r2SCAN+rVV10 run on 2H-MoS2 (P63/mmc) with Br on 6.25% of the S sites (2.3×10²¹ cm⁻³), bulk layered crystal, periodic array of neutral dopants, at the undoped r2SCAN+rVV10 lattice, site symmetry 3m (remark: not checked against measurements) finished: mean radius R1 of the first coordination shell of Br = 2.643 Å, Br displacement from the substitutional site = 0.27 Å, mean NN distance dNN of the replaced atom (undoped host) = 2.405 Å